First-principles data

Crystal & Symmetry & Method & Energy of formation [eV per atom] \\
\hline
CdTeI & C2/m & r2SCAN meta-GGA & -0.5 \\